Calculated properties

formula	system	functional	remark	E_TS − E(site⁰) − E(H2, gas) [eV]
regular Si-O bond near the interface of HfO2/SiO2 on Si0.75Ge0.25(001) strained to Si	1.7 Å into the amorphous SiO2 from interface 1, the upper (001) face of Si0.75Ge0.25 against SiO2, total charge 0, reaction: among the atoms of Si-O + H2, a step that breaks Hf-H and H-H and forms O-H and Si-H	HISS	one path at one site in one model; a more direct path may be much lower; not checked against measurements	2.84
regular aluminum-oxygen bond near the interface of amorphous Al2O3 on amorphous SiO2	0.1 Å into the amorphous Al2O3 from interface 2, total charge 0, reaction: Al-O + H2 → Al-H + H-O	r2SCAN+rVV10	one path at one site in one model; the bonds that change differ from those named; more than one step, with one saddle converged; not checked against measurements	2.36